Simulation summary

| compound | case | functional | remark | result |
|---|---|---|---|---|
| HfO₂ in the monoclinic P21/c phase with cation-site fractions of 3.12% La and 3.12% Gd and a compensating O-site vacancy fraction of 1.56% | fully relaxed, single Hf₃₀LaGdO₆₃ SQS | r2SCAN+rVV10 | - | effective coordination number of La 5.8; average bond length of La 2.359 Å; effective coordination number of Hf 6.6; average bond length of Hf 2.125 Å; effective coordination number of Gd 6.8; average bond length of Gd 2.277 Å |
| polar orthorhombic Hf₀.₅Zr₀.₅O₂ (space group 29) with cation-site La at 6.25% and compensating O vacancies on 1.56% of the O sublattice | film orientation (111), -1% biaxial strain, Hf₁₅Zr₁₅La₂O₆₃ simulation cell, one quasi-random structure | r2SCAN+rVV10 | - | effective coordination number of La 6.6; average bond length of La 2.386 Å; effective coordination number of Hf 6.7; average bond length of Hf 2.126 Å; effective coordination number of Zr 6.6; average bond length of Zr 2.135 Å |
| polar orthorhombic Hf₀.₅Zr₀.₅O₂ (space group 29) with cation-site La at 12.5% and compensating O vacancies on 3.12% of the O sublattice | film orientation (001), 0% biaxial strain, Hf₁₄Zr₁₄La₄O₆₂ simulation cell, one quasi-random structure | r2SCAN+rVV10 | - | effective coordination number of La 7.1; average bond length of La 2.428 Å; effective coordination number of Hf 6.6; average bond length of Hf 2.131 Å; effective coordination number of Zr 6.3; average bond length of Zr 2.132 Å |
| tetragonal (P42/nmc) ZrO2 with La on 12.5% of the cation sites and compensating vacancies on 3.12% of the O sites | clamped to the polar phase's (001) plane at 0% biaxial strain, in its own lowest orientation, one quasi-random Zr28La4O62 cell | r2SCAN+rVV10 | the tetragonal cell is distorted, and is tetragonal only on average | effective coordination number of La 7.5; average bond length of La 2.438 Å; effective coordination number of Zr 6.6; average bond length of Zr 2.155 Å; effective coordination number of O 3.3; average bond length of O 2.172 Å |
| monoclinic ZrO₂ (P21/c) with La on 6.25% of its metal sites, 1.56% of its O sites vacant as charge compensation and an extra 1.56% vacant without it | fully relaxed, single Zr₃₀La₂O₆₂ SQS | r2SCAN+rVV10 | - | effective coordination number of La 5.6; average bond length of La 2.389 Å; effective coordination number of Zr 6.6; average bond length of Zr 2.142 Å; effective coordination number of O 3.4; average bond length of O 2.147 Å |
| monoclinic HfO₂, space group P21/c, doped with lanthanum (18.8% of cation sites) and containing 4.69% compensating oxygen vacancies | fully relaxed, single Hf₂₆La₆O₆₁ SQS | r2SCAN+rVV10 | - | effective coordination number of La 6.5; average bond length of La 2.397 Å; effective coordination number of Hf 6.3; average bond length of Hf 2.120 Å; effective coordination number of O 3.1; average bond length of O 2.142 Å |
| vacancy-compensated antipolar Pbca-ZrO₂ (6.25 cation% La, 6.25 cation% Ga, 3.12% of O sites vacant) | fully relaxed, single Zr₂₈La₂Ga₂O₆₂ SQS | r2SCAN+rVV10 | - | effective coordination number of La 6.8; average bond length of La 2.413 Å; effective coordination number of Zr 6.5; average bond length of Zr 2.141 Å; effective coordination number of Ga 5.4; average bond length of Ga 1.991 Å |
| tetragonal P42/nmc phase of HfO₂ with La (12.5% of cation sites) and Ce (6.25% of cation sites), charge-balanced by vacancies on 3.12% of the O sublattice | fully relaxed, single Hf₂₆La₄Ce₂O₆₂ SQS | r2SCAN+rVV10 | the tetragonal cell is distorted, and is tetragonal only on average | effective coordination number of La 7.3; average bond length of La 2.431 Å; effective coordination number of Hf 6.6; average bond length of Hf 2.135 Å; effective coordination number of Ce 7.1; average bond length of Ce 2.320 Å |
| perovskite SrTiO3 with 1 Zn for Ti and 2 La for Sr in 4 formula units | lowest arrangement found, stress-free, space group P1 | r2SCAN+rVV10 | not checked against measurements | effective coordination number of La 9; max. La displacement from ideal site 0.19 Å; average Ti bond length 1.947 Å; smallest nearest-neighbor distance around Ti 1.852 Å; effective coordination number of Ti 5.8; max. Ti displacement from ideal site 0.10 Å |
| antipolar orthorhombic Pbca HfO₂ with cation fractions of 6.25% lanthanum and 3.12% tungsten | fully relaxed, single Hf₂₉La₂WO₆₄ SQS | r2SCAN+rVV10 | - | effective coordination number of La 6.9; average bond length of La 2.375 Å; effective coordination number of Hf 6.8; average bond length of Hf 2.136 Å; effective coordination number of W 6.5; average bond length of W 1.979 Å |
| monoclinic (P21/c) Hf0.5Zr0.5O2 with La on 12.5% of the cation sites and compensating vacancies on 3.12% of the O sites | stress-free, one quasi-random Hf14Zr14La4O62 cell | r2SCAN+rVV10 | - | effective coordination number of La 6.6; average bond length of La 2.395 Å; effective coordination number of Hf 6.4; average bond length of Hf 2.123 Å; effective coordination number of Zr 6.5; average bond length of Zr 2.140 Å |
| monoclinic HfO₂, space group P21/c, doped with lanthanum (6.25% of cation sites) and containing 1.56% compensating oxygen vacancies | fully relaxed, single Hf₃₀La₂O₆₃ SQS | r2SCAN+rVV10 | - | effective coordination number of La 6.1; average bond length of La 2.356 Å; effective coordination number of Hf 6.6; average bond length of Hf 2.127 Å; effective coordination number of O 3.4; average bond length of O 2.133 Å |
| wurtzite AlN with La on 25% of the cation sites, with the dopants filling adjacent basal planes in turn | stress-free, Al36La12N48 cell | r2SCAN+rVV10 | - | effective coordination number of La 3.6; average bond length of La 2.250 Å; effective coordination number of Al 4.0; average bond length of Al 1.936 Å; effective coordination number of N 3.6; average bond length of N 1.974 Å |
| monoclinic ZrO₂, space group P21/c, doped with lanthanum (6.25% of cation sites) and containing 1.56% compensating oxygen vacancies | epitaxially strained to the (111) plane of the polar phase at +3% biaxial strain, in its own lowest-energy orientation, single Zr₃₀La₂O₆₃ SQS | r2SCAN+rVV10 | - | effective coordination number of La 6.1; average bond length of La 2.379 Å; effective coordination number of Zr 6.6; average bond length of Zr 2.145 Å; effective coordination number of O 3.3; average bond length of O 2.148 Å |
| anatase TiO2 with 1 La for Ti and 1 Ta for Ti in 8 formula units | lowest arrangement found, stress-free, space group P1 | r2SCAN+rVV10 | not checked against measurements | effective coordination number of La 5.7; max. La displacement from ideal site 0.16 Å; average Ta bond length 1.971 Å; smallest nearest-neighbor distance around Ta 1.927 Å; effective coordination number of Ta 5.9; max. Ta displacement from ideal site 0.17 Å |
| CaTiO₃ (perovskite, 8 f.u. cell, 4 La in place of Ca, 4 Al in place of Ti) | stress-free P1 structure, one SQS configuration | r2SCAN+rVV10 | not checked against measurements | effective coordination number of La 10.1; max. La displacement from ideal site 0.13 Å; average Ti bond length 1.940 Å; smallest nearest-neighbor distance around Ti 1.880 Å; effective coordination number of Ti 5.9; max. Ti displacement from ideal site 0.08 Å |
| monoclinic HfO₂, space group P21/c, doped with lanthanum (6.25% of cation sites) and containing 1.56% compensating oxygen vacancies | epitaxially strained to the (001) plane of the polar phase at +2% biaxial strain, in its own lowest-energy orientation, single Hf₃₀La₂O₆₃ SQS | r2SCAN+rVV10 | - | effective coordination number of La 6.1; average bond length of La 2.349 Å; effective coordination number of Hf 6.6; average bond length of Hf 2.123 Å; effective coordination number of O 3.3; average bond length of O 2.131 Å |
| tetragonal P42/nmc phase of ZrO₂ with La (6.25% of cation sites) and Ge (3.12% of cation sites), charge-balanced by vacancies on 1.56% of the O sublattice | fully relaxed, single Zr₂₉La₂GeO₆₃ SQS | r2SCAN+rVV10 | - | effective coordination number of La 7.8; average bond length of La 2.430 Å; effective coordination number of Zr 6.6; average bond length of Zr 2.150 Å; effective coordination number of Ge 4.0; average bond length of Ge 1.785 Å |